## As2 Ca2 K1 Rb1 (P4mm, No. 99)
GW (G0W0 from HSE06) results
calculated band gap Eg: 2.5 eV